Simulation summary

## hcp cobalt (#194)
HSE06 results
remark: doubtful: it relaxed to a cell whose proportions differ from the given one's by over 8%
lowest Γ-point phonon frequency excluding acoustic modes (imaginary reported as negative): 58.58 1/cm